Computed values

KTaSe3 (P6_3mc) | r2SCAN+rVV10 | ΔHf: -1.1 eV atom⁻¹
Li2CeAs2 (P-3m1) | r2SCAN meta-GGA | ΔHf: -1.1 eV atom⁻¹